compound & symmetry & functional & result & observed \\
\hline
MnPt(001) (P4/mmm)/Cu$_{2}$ZnGeSe$_{4}$(001) (I-42m) & - & r2SCAN+rVV10 & shortest distance across 2.55 Å; interface dipole -0.247 eV & - \\
BaMoO$_{4}$(001) (I4$_{1}$/a)/Si(100) (Fd-3m) & - & r2SCAN+rVV10 with HSE06 band edges & valence offset (film less substrate) -4.45 eV; conduction offset (film less substrate) -0.0402 eV & - \\
Na(110) (Im-3m)/Zr(0001) (P6$_{3}$/mmc), coincidence cell 3 & - & r2SCAN+rVV10 & work of separation 1.22 J/m²; shortest distance across 3.23 Å; contact potential -1.48 eV & - \\
Pm-3m VRh3(100) on Fm-3m CdO(100) & - & r2SCAN+rVV10 & shortest distance across 1.77 Å; interface dipole 1.64 eV & - \\
Zr2GeTe & P63/mmc & r2SCAN & volume 22.7 Å³/atom & - \\
MgGeAs$_{2}$(100) (I-42d)/Rb$_{2}$TeCl$_{6}$(111) (Fm-3m) & - & r2SCAN+rVV10 & work of separation 0.466 J/m²; shortest distance across 2.28 Å; interface dipole 0.233 eV & - \\
Pnnm CaBr2(010) on P42/mnm SnO2(110) & - & r2SCAN+rVV10 & work of separation 1.15 J/m²; shortest distance across 2.23 Å; interface dipole 0.134 eV & - \\
CaZn$_{2}$Al$_{4}$ intermetallic & Cmmm & r2SCAN & density 3.62 g/cm³; energy above competing phases 44 meV/atom; cohesive energy 2.97 eV/atom; states at Fermi level 0.29 per eV per atom & - \\
Ti-terminated CaTiO$_{3}$(010) (orthorhombic perovskite structure) with a Pb(001) overlayer & - & r2SCAN+rVV10 with HSE06 band edges & electron barrier 0.456 eV & - \\
R-3m KNdTe2(10-14) on F-43m GaAs(110) & - & r2SCAN+rVV10 & work of separation 0.341 J/m²; shortest distance across 2.64 Å; interface dipole -0.723 eV & - \\
SrZnO$_{2}$(001) (Pnma)/BAs(111)A (F-43m), coincidence cell 2 & - & r2SCAN+rVV10 & work of separation 2.61 J/m²; shortest distance across 1.45 Å; interface dipole -0.955 eV & - \\
La$_{2}$O$_{3}$(110) (Ia-3)/GaN(110) (F-43m) & - & r2SCAN+rVV10 with HSE06 band edges & valence offset (film less substrate) -0.822 eV; conduction offset (film less substrate) 1.08 eV & the interface of GaN with La2O3: valence band offset 1.9 eV (GaN's edge is the higher, MBE film, XPS), conduction band offset 0.9 eV (La2O3's edge is the higher, MBE film, XPS) \\
Ge$_{2}$Sb$_{2}$Te$_{5}$(0001) (P-3m1)/MgO(100) (Fm-3m) & - & r2SCAN+rVV10 & work of separation 0.325 J/m²; shortest distance across 3.42 Å; interface dipole 0.0864 eV & - \\
Zn$_{3}$P$_{2}$(100) (P4$_{2}$/nmc)/ZrOS(110) (P2$_{1}$3) & - & r2SCAN+rVV10 with HSE06 band edges & valence offset (film less substrate) 2.22 eV; conduction offset (film less substrate) -0.0903 eV & - \\
Zn(0001) (P6$_{3}$/mmc)/KLaTe$_{2}$(10-14) (R-3m), coincidence cell 2 & - & r2SCAN+rVV10 & shortest distance across 2.75 Å; interface dipole 0.636 eV & - \\
Ti(0001) (P6$_{3}$/mmc)/LaPb$_{3}$(100) (Pm-3m) & - & r2SCAN+rVV10 & work of separation 2.63 J/m²; shortest distance across 2.82 Å; contact potential 0.575 eV & - \\